Within r2SCAN+rVV10, the reaction [C8H20NSi]* + HfCl4 → Cl* + [C8H20NSi]HfCl3* at a full inhibitor layer of butyl(dimethylamino)dimethylsilane (bound by SiMe2(nBu)(NMe2) → SiC8H20N* + ½ H2; 2.0 per nm²), less one molecule per cell, on clean tungsten (110) surface (surface cell area 1.48 nm²) (remark: not checked against measurements; from a constrained structure, not a true saddle) is found to have a TS energy relative to separated reactants of 0.32 eV and a surface reaction barrier starting from the adsorbed state of 0.91 eV.
Within r2SCAN on r2SCAN+rVV10 geometries, the reaction Si-CH3 + H2O → Si-OH + CH4 of one molecule with one Si-CH3 bond in hydrogenated amorphous silicon-carbon alloy (a-SiC:H) with 42 at.% H (model composition Si40C44H60) (average of 3 typical bonds) (remark: barely checked against measurements; the glass is a bond-switching model; probably about 0.2 eV too low, to judge by coupled cluster on molecules) is found to have an E(TS) − E(free molecule) − E(empty glass) of 2.38 eV and a barrier height from the molecule's lowest-energy configuration adjacent to the bond of 2.41 eV.
The reaction Hf(OtBu)4 → C16H35HfO4* + H* (by C-H scission; Hf(OtBu)4 = tetrakis(tert-butoxo)hafnium) at a full inhibitor layer of 3-hexyne (bound by hexyne → C6H9* + ½ H2; 3.2 per nm²) on bare Ru(0001) (1.57 nm² cell) was studied in r2SCAN+rVV10 (remark: not checked against measurements; an unconfirmed saddle; the inhibitors move aside, over an unknown barrier), where its TS energy relative to separated reactants equals 1.42 eV, its surface reaction barrier starting from the adsorbed state equals 2.44 eV and its TS energy on the inhibited surface relative to that on the uninhibited surface, each at its best site equals 3.74 eV.
Within HSE06-D3(BJ)//r2SCAN+rVV10, the reaction O-H* + MoO2Cl2 → O-MoO2Cl* + HCl at a full inhibitor layer of ethanethiol (bound by EtSH + OH* → C2H5S* + H2O; 4.5 per nm²), less one molecule per cell, on amorphous Al2O3 surface with an OH density of 7.2 nm⁻² (surface cell area 1.11 nm²) (remark: not checked against measurements; one patch of a glass that a learned potential made; the slab has a lower form) is found to have a TS energy relative to separated reactants of -0.70 eV, a surface reaction barrier starting from the adsorbed state of 0.59 eV, a ΔE_rxn (separated reactants → adsorbed products) of -1.00 eV and a ΔE, separated reactants → separated products of -0.73 eV.
Within rev-vdW-DF2//r2SCAN+rVV10, the reaction Ru(chd)(CO)3 → Ru(chd)(CO)2* + CO (Ru(chd)(CO)3 = tricarbonyl(1,3-cyclohexadiene)ruthenium) at a full inhibitor layer of trimethoxy(propyl)silane (bound by Si(nPr)(OMe)3 + H* → SiC5H13O2* + CH4O; 2.8 per nm²) on amorphous SiO2 with 4.1 OH per nm² (1.45 nm² cell) (remark: not checked against measurements; from a constrained structure, not a true saddle; one patch of a glass that a learned potential made; the slab has a lower form) is found to have a TS energy relative to separated reactants of 3.88 eV, a surface reaction barrier starting from the adsorbed state of 4.41 eV and a TS energy on the inhibited surface relative to that on the uninhibited surface, each at its best site of 2.89 eV.
Within r2SCAN+rVV10, the reaction Si-N + H2O → Si-OH + H-N of one molecule with one Si-N bond in amorphous Si46N32C26H28 (SiCN:H, [H] = 21 at.%) (for a single 1.84 Å bond selected for its low transition-state energy, attacked Si coordinated by 1 N and 3 C, leaving N by 3 Si at 84° and 132° to that bond) (remark: barely checked against measurements; the glass is a bond-switching model; this glass's gap and easiest reactions may be those of defects; probably about 0.2 eV too low, to judge by coupled cluster on molecules) is found to have an E(TS) − E(free molecule) − E(empty glass) of -0.02 eV and a barrier height from the molecule's lowest-energy configuration adjacent to the bond of 0.45 eV.
Within rev-vdW-DF2//r2SCAN+rVV10, the reaction [C4H7O]* + Ru(PhEt)(Et-chd) → [C4H7O]Ru(PhEt)* + Et-chd (Ru(PhEt)(Et-chd) = (1-ethyl-1,4-cyclohexadiene)(ethylbenzene)ruthenium) at a full inhibitor layer of butanal (bound by butanal → C4H7O* + ½ H2; 5.6 per nm²) on bare TiN(100) (1.78 nm² cell) (remark: not checked against measurements; from a constrained structure, not a true saddle) is found to have a TS energy relative to separated reactants of 4.82 eV.
Within rev-vdW-DF2//r2SCAN+rVV10, the reaction Si-H* + Hf(MeCp)2Me2 → Si-Me* + HfH(MeCp)2Me (Hf(MeCp)2Me2 = dimethylbis(methylcyclopentadienyl)hafnium) on Si(100)-(2×1):H with one H per dimer atom (surface cell area 1.18 nm²) (remark: r2SCAN+rVV10 missed its lab check on barriers) is found to have a TS energy relative to separated reactants of 0.52 eV.
Within optB88-vdW//r2SCAN+rVV10, the reaction C2H5O* + H2O → EtOH + OH* at a full inhibitor layer of ethanol (bound by EtOH → C2H5O* + ½ H2; 4.7 per nm²) on clean copper (111) surface (surface cell area 1.48 nm²) (remark: r2SCAN+rVV10 missed its lab check on layers' densities and losses) is found to have a TS energy relative to separated reactants of -0.18 eV, a ΔE_rxn (separated reactants → adsorbed products) of -0.33 eV, a ΔE, separated reactants → separated products of 0.47 eV and an energy of desorption of the volatile product of 0.80 eV.
Within HSE06-D3(BJ)//r2SCAN+rVV10, the reaction Hf(NEtMe)4 → HfC12H32N4(H)* (in which the surface's O-H bond parts, with what it took from the surface in brackets; Hf(NEtMe)4 = tetrakis(ethylmethylamido)hafnium) at a full inhibitor layer of bis(dimethylamino)dimethylsilane (bound by SiMe2(NMe2)2 + H* → SiC4H12N* + C2H7N; 1.7 per nm²), less one molecule per cell, on amorphous HfO2 with 6.7 OH per nm² (1.19 nm² cell) (remark: not checked against measurements; one patch of a glass that a learned potential made) is found to have a TS energy relative to separated reactants of -1.63 eV and a TS energy on the inhibited surface relative to that on the uninhibited surface, each at its best site of 0.13 eV.
Within optB88-vdW//r2SCAN+rVV10, the reaction MoCl5 → MoCl4* + Cl* at a full inhibitor layer of acetic acid (bound by AcOH + OH* → C2H3O2* + H2O; 3.8 per nm²) on amorphous-like RuO2 layer on Ru(0001) with 3.8 surface OH per nm² (modelling Ru's native oxide) (surface cell area 1.57 nm²) (remark: not checked against measurements; its electronic state is in doubt; one patch of a glass that a learned potential made; other bonds change too) is found to have a TS energy relative to separated reactants of -1.24 eV, a TS energy on the inhibited surface relative to that on the uninhibited surface, each at its best site of 0.76 eV and a ΔE_rxn (separated reactants → adsorbed products) of -1.78 eV.
The reaction AsH3(g) → AsH2* + H* (dissociative adsorption) at the two atoms of one dimer (bare Si and bare Si) on clean Si(001)-2x1, one subsurface P just under the site (2.36 nm² supercell) was studied in r2SCAN+rVV10 (remark: this method missed its lab check on barriers; a lower path may exist), where its transition state energy with respect to the isolated reactants equals -0.44 eV and its energy barrier of the reverse step equals 2.16 eV.
Within PBE0-D3(BJ) on r2SCAN+rVV10 geometries, the reaction P-O + NH3 → P-NH2 + H-O of one molecule with one P-O bond in phosphosilicate glass (PSG) with P:Si = 1:8 (Si32P4O74 model) (minimum encountered when sampling such bonds) (remark: barely checked against measurements; the glass is a bond-switching model; probably about 0.2 eV too low, to judge by coupled cluster on molecules; a higher saddle may lie on the way) is found to have an E(TS) − E(free molecule) − E(empty glass) of 1.11 eV.
The reaction [C4H9S]* + MoCl5 → Cl* + [C4H9S]MoCl4 at a full inhibitor layer of butanethiol (bound by BuSH + OH* → C4H9S* + H2O; 5.7 per nm²) on wurtzite CoO(0001) with 5.7 bridging OH per nm² (a model of cobalt's native oxide) (1.40 nm² cell) was studied in optB88-vdW//r2SCAN+rVV10 (remark: not checked against measurements; a higher saddle may lie on the way; from a constrained structure, not a true saddle; its electronic state is in doubt; this method nearly closes the oxide's gap), where its TS energy relative to separated reactants equals 1.34 eV and its surface reaction barrier starting from the adsorbed state equals 2.24 eV.
Within HSE06-D3(BJ)//r2SCAN+rVV10, the reaction [C5H7O2]* + HfCp(OMe)3 → OMe* + [C5H7O2]Hf(C5H5)(OMe)2 (HfCp(OMe)3 = (cyclopentadienyl)trimethoxohafnium) at a full inhibitor layer of acetylacetone (enol) (bound by Hacac + NH2* → C5H7O2* + NH3; 3.4 per nm²), less one molecule per cell, on NH2/NH-terminated amorphous Si3N4 (4.3 NH2/nm², 4.3 NH/nm²) (surface cell area 1.16 nm²) (remark: not checked against measurements; an unconfirmed saddle; its edge-sharing tetrahedra may be unusually reactive; one patch of a glass that a learned potential made; the slab has a lower form) is found to have a TS energy relative to separated reactants of 2.12 eV and a surface reaction barrier starting from the adsorbed state of 2.83 eV.
Within r2SCAN+rVV10, the reaction Si-C + H2O → Si-OH + H-C of one molecule with one Si-C bond in SiBCN (amorphous, 8 at% H, model formula Si28B24N54C8H10) (minimum encountered when sampling such bonds) (remark: barely checked against measurements; the glass is a bond-switching model; this glass's gap and easiest reactions may be those of defects; probably about 0.2 eV too low, to judge by coupled cluster on molecules; the molecule may have easier ways to react; a higher saddle may lie on the way) is found to have an E(TS) − E(free molecule) − E(empty glass) of -0.36 eV.
Within r2SCAN on r2SCAN+rVV10 geometries, the reaction Si-O + H2O → Si-OH + H-O of one molecule with one Si-O bond in fluorinated silica glass (SiOF) at 7 at.% F (simulated as Si36F8O68) (for one representative 1.63 Å Si–O bond, attacked Si coordinated by 4 O, leaving O by 2 Si, Si–O–Si angle 130°) (remark: barely checked against measurements; the glass is a bond-switching model; probably about 0.2 eV too low, to judge by coupled cluster on molecules) is found to have an E(TS) − E(free molecule) − E(empty glass) of 1.53 eV and a barrier height from the molecule's lowest-energy configuration adjacent to the bond of 1.08 eV.
Within rev-vdW-DF2 on r2SCAN+rVV10 geometries, the reaction Si-N + HF → Si-F + H-N of one molecule with one Si-N bond in amorphous Si36N22C28H54 (SiCN:H, [H] = 39 at.%) (one site selected as typical, initial bond length 1.73 Å, attacked Si linked to 1 H and 3 N, leaving-group N to 3 Si at 100° and 131° to the bond being broken) (remark: barely checked against measurements; the glass is a bond-switching model; probably about 0.2 eV too low, to judge by coupled cluster on molecules; the attacked bond doesn't fully break; a higher saddle may lie on the way) is found to have an E(TS) − E(free molecule) − E(empty glass) of 0.91 eV and a barrier height from the molecule's lowest-energy configuration adjacent to the bond of 1.46 eV.
Within rev-vdW-DF2//r2SCAN+rVV10, the reaction [C4H9S]* + Ru(tmm)(CO)3 → [C4H9S]Ru(tmm)(CO)2* + CO (Ru(tmm)(CO)3 = tricarbonyl(trimethylenemethane)ruthenium) at a full inhibitor layer of butanethiol (bound by BuSH → C4H9S* + H*; 5.1 per nm²) on bare C54-TiSi2(001) (1.57 nm² cell) (remark: not checked against measurements; a structure isn't fully relaxed; from a constrained structure, not a true saddle; the slab has a lower form) is found to have a TS energy relative to separated reactants of 4.40 eV and a surface reaction barrier starting from the adsorbed state of 4.73 eV.
The reaction O-H* + TiCl4 → O-TiCl3* + HCl (first ligand exchange) on anatase TiO2(001) ALD starting surface with 4.7 terminal hydroxyls (OH) per nm² (1.28 nm² supercell) was studied in RPBE//r2SCAN+rVV10 (remark: r2SCAN+rVV10 missed its lab check on barriers; other bonds change too), where its transition state energy with respect to the isolated reactants equals 0.36 eV and its reverse activation energy from the adsorbed products equals 0.18 eV.
Within PBE0-D3(BJ) on r2SCAN+rVV10 geometries, the reaction Si-H + CH3OH → Si-OCH3 + H2 of one molecule with one Si-H bond in amorphous silicon nitride with 20 at.% incorporated H (SiN:H, simulated as Si44N62H26) (one representative 1.48 Å bond, attacked Si coordinated by 1 H and 3 N, leaving H by 1 Si) (remark: barely checked against measurements; the glass is a bond-switching model; probably about 0.2 eV too low, to judge by coupled cluster on molecules) is found to have an E(TS) − E(free molecule) − E(empty glass) of 2.02 eV and a barrier height from the molecule's lowest-energy configuration adjacent to the bond of 2.10 eV.
Within PBE0-D3(BJ) on r2SCAN+rVV10 geometries, the reaction Ta-O + H2O → Ta-OH + H-O of one molecule with one Ta-O bond in amorphous Ta2O5 (at one 1.81 Å bond picked as typical, with the attacked Ta bonded to 5 O, and the leaving O to 2 Ta at an angle of 141° to the bond) (remark: barely checked against measurements; a learned potential made the glass; probably about 0.2 eV too low, to judge by coupled cluster on molecules; the search is unsure in glasses with a metal; the attacked bond doesn't fully break) is found to have an E(TS) − E(free molecule) − E(empty glass) of 1.11 eV.
Within rev-vdW-DF2//r2SCAN+rVV10, the reaction HfCl4 → HfCl3* + Cl* at a full inhibitor layer of acetylacetone (enol) (bound by Hacac + OH* → C5H7O2* + H2O; 2.8 per nm²) on Cu2O(100) with 5.6 bridging OH per nm² (a model of copper's native oxide) (1.43 nm² cell) (remark: not checked against measurements; from a constrained structure, not a true saddle; the top may be a constrained point on the way into the layer) is found to have a TS energy relative to separated reactants of 0.37 eV and a TS energy on the inhibited surface relative to that on the uninhibited surface, each at its best site of 1.18 eV.
The reaction Ca-O + H2O → Ca-OH + H-O of one molecule with one Ca-O bond in CaMgSi2O6 in the amorphous state (at one 2.24 Å bond picked for a low transition state, with the attacked Ca bonded to 5 O, and the leaving O to 1 Si, 1 Mg and 1 Ca at angles of 99° and 107° to the bond) was studied in r2SCAN+rVV10 (remark: barely checked against measurements; a learned potential made the glass; other bonds change too; probably about 0.2 eV too low, to judge by coupled cluster on molecules; the search is unsure in glasses with a metal; the attacked bond doesn't fully break), where its E(TS) − E(free molecule) − E(empty glass) equals -0.56 eV and its barrier height from the molecule's lowest-energy configuration adjacent to the bond equals 0.28 eV.
The reaction Si-CH3 + NH3 → Si-NH2 + CH4 of one molecule with one Si-CH3 bond in organosilicate glass (SiCOH) with two methyl groups to three Si (modelled as Si27C18O45H54) (at one 1.83 Å bond picked for a low transition state, with the attacked Si bonded to 3 O and 1 C, and the leaving C to 3 H and 1 Si at angles of 110°, 110° and 112° to the bond) was studied in r2SCAN on r2SCAN+rVV10 geometries (remark: barely checked against measurements; the glass is a bond-switching model; probably about 0.2 eV too low, to judge by coupled cluster on molecules), where its E(TS) − E(free molecule) − E(empty glass) equals 1.98 eV and its barrier height from the molecule's lowest-energy configuration adjacent to the bond equals 1.47 eV.
The reaction NH3(g) → NH2* + H* (dissociative adsorption) at neighbouring atoms of two dimers in one row (bare Ge and bare Ge) on clean Si(001)-(2×1) surface (2.36 nm² supercell) was studied in HSE06-D3(BJ)//r2SCAN+rVV10 (remark: r2SCAN+rVV10 missed its lab check on barriers; a state with two lone dangling bonds may have a lower, spin-polarized form), where its transition state energy with respect to the isolated reactants equals 0.11 eV and its energy barrier of the reverse step equals 0.96 eV.
Within optB88-vdW//r2SCAN+rVV10, the reaction [C2H3O2]* + Hf(NMe2)4 → NMe2* + [C2H3O2]Hf(NMe2)3 (Hf(NMe2)4 = tetrakis(dimethylamido)hafnium) at a full inhibitor layer of acetic acid (bound by AcOH + OH* → C2H3O2* + H2O; 3.4 per nm²) on a-WO3 with 4.1 OH/nm² (W native oxide model) (surface cell area 1.46 nm²) (remark: not checked against measurements; from a constrained structure, not a true saddle; may be too low, as electrons probably enter the slab's coarsely sampled conduction band; one patch of a glass that a learned potential made) is found to have a TS energy relative to separated reactants of 0.03 eV and a surface reaction barrier starting from the adsorbed state of 1.91 eV.